Calculated properties

alpha-trisilicon tetranitride, +2% (0001) biaxial strain | GFN1-xTB (tight binding) | E_strain 9.725 meV/atom | mean in-plane stress σ∥ (positive = tensile) 6.825 GPa
barium iridium manganese oxide Ba3IrMn2O9 (space group #166) | PBE+U | maximum spin magnetic moment on a single atom 3.720 Bohr magnetons
Pb4SnS4Se (space group #160), -2.4% (11-20) biaxial strain | PBE | E_strain 10.24 meV/atom | mean in-plane stress σ∥ (positive = tensile) -2.553 GPa
rutile-type BeF2 (space group P42/mnm) | PBEsol (remark: doubtful: it includes the strain energy of another functional's geometry) | formation energy -3.01 eV per atom; vs expt.: BeF2 (β, cristobalite): formation enthalpy -244.7 kcal/mol, or -3.537 eV/atom (298 K)
InAl3P2As2 (space group R3m) | r2SCAN | hole effective mass (harmonic mean over directions) 0.307 m_e
Ge2SSe (space group P4/mmm) | SevenNet-l3i5 (machine-learned potential) | Hill shear modulus 32.26 GPa | aggregate Young's modulus Y (VRH) 81.41 GPa | stiffness matrix element C11 98.04 GPa | stiffness matrix element C12 54.00 GPa | stiffness matrix element C13 19.40 GPa | stiffness matrix element C33 130.7 GPa
HgZnSe2 (space group P3m1), -2% uniaxial strain along [0001] | PBEsol | lowest zone-center optical phonon frequency (negative if imaginary) 23.98 cm-1
tantalum niobium carbide TaNbC2 (space group #8), uniaxially strained by -3% along [100] | PET-MAD-S 1.6 (machine-learned potential) | E_strain 7.710 meV/atom | uniaxial stress (tension positive) -7.570 GPa
bismuth ruthenium lanthanum oxide BiRuLa2O6 (space group #146), at a pressure of 10 GPa | WC | net spin moment 0.10 Bohr magnetons per atom
HfSnS3Se (space group #8), -1% (001) biaxial strain | rev-vdW-DF2 | average volume per atom 23.2 Å^3/atom
TaGeSi (space group #107), uniaxially strained by -2% along [110] | PET-OMat-S (machine-learned potential) | E_strain 6.131 meV/atom | uniaxial stress (tension positive) -6.471 GPa
Pb3SiGe4 (space group P3m1), +0.75% uniaxial strain along [1-100] | PBEsol | mean lateral strain ε_lat -0.194 %
Ti2MoS2Se4 (space group #156) | rev-vdW-DF2 | mass density 5.264 g cm⁻³ | mean nearest-neighbour distance 2.491 Å | lattice constant a 3.407 Å | length of lattice vector c 17.94 Å | average distance from the Mo site to its 6 nearest neighbors 2.511 Å
strontium lanthanum ruthenium oxide Sr2LaRuO6 (space group #148), -3% (11-20) biaxial strain | vdW-DF (remark: doubtful: the gap is so narrow that the bands may be inverted) | hole effective mass (harmonic mean over directions) 3.429 m_e
sodium lithium scandium sulfide Na2LiSc3S6 (space group #10), at a pressure of 5 GPa | PET-MAD-S 1.6 (machine-learned potential) | average volume per atom 17.4 Å^3/atom
indium aluminum germanide InAlGe (space group #194) | PET-OMat-S (machine-learned potential) (remark: doubtful: it relaxed to a cell whose proportions differ from the given one's by over 8%) | lowest zone-center optical phonon frequency (negative if imaginary) -91.14 cm-1
Mg-Y-Sc-Fe compound MgY4ScFe2 (space group #166) | PBE | electronic density of states near the Fermi level (within about 0.2 eV) 1.601 states/eV per atom | degree of spin polarisation around EF -43.42 % | maximum spin magnetic moment on a single atom 2.271 Bohr magnetons
Fe3HgC (space group Pm-3m) | LAK (remark: doubtful) | average volume per atom 13.1 Å^3/atom
GeZrN2 (space group #166) | optB88-vdW | formation energy -0.77 eV per atom
indium aluminum phosphide InAlP2 (space group #46) | SevenNet-l3i5 (machine-learned potential) | total-energy difference E − E(ordered R3m) -10.51 meV/atom
Mn-Fe-Ni compound MnFe2Ni9 (space group #123) | LDA | average volume per atom 10.3 Å^3/atom
BiRuO3 (space group R3c), +1.5% uniaxial strain along [0001] | PBE | lattice constant a 5.777 Å | length of lattice vector c 12.93 Å | mass density 9.545 g cm⁻³ | mean nearest-neighbour distance 2.132 Å | minimum first-shell coordination distance d_min of O 2.069 Å | largest O–ligand distance in the first coordination shell 2.078 Å
NbWS3Se, sheet | PBE | electronic density of states near the Fermi level (within about 0.2 eV) 0.440 states/eV per atom
Ba-Zr-Au-Al compound BaZrAu4Al4 (space group #99) | optB88-vdW (remark: doubtful: it includes the strain energy of another functional's geometry) | formation energy -0.59 eV per atom
GeZn2O3 (space group #156) | PBE (remark: doubtful) | average electron effective mass 0.29 m_e
GeSi5 (space group I-4m2), -1.5% biaxial strain in the (110) plane | GW (G0W0 from PBE) (remark: doubtful: the step to a band edge, which was taken from another method's bands, may not hold here) | calculated minimum direct band gap 0.937 eV
PtNi3Si4 (space group Pm), -0.5% biaxial strain in the (001) plane | PBE | electronic density of states near the Fermi level (within about 0.2 eV) 0.271 states/eV per atom
NbMo2CN2 (space group #187), +0.5% (11-20) biaxial strain | PBEsol | perpendicular strain ε⊥ along the (11-20) normal -0.267 %
nickel cobalt silicide NiCoSi2 (space group #123) | PBEsol | electronic density of states near the Fermi level (within about 0.2 eV) 0.521 states/eV per atom | mean magnitude of the group velocity on the Fermi surface 3.966 10⁵ m/s
potassium copper vanadium oxide K2CuV2O7 (space group #113) | PBE+U | net spin moment 0.08 Bohr magnetons per atom
cadmium bismuth chloride Cd2BiCl (space group #166) | PBE | formation energy -0.24 eV per atom
indium(III) phosphide (InP), uniaxially strained by -0.5% along [110] | Vashishta (force field) | E_strain 0.165 meV/atom | uniaxial stress (tension positive) -0.420 GPa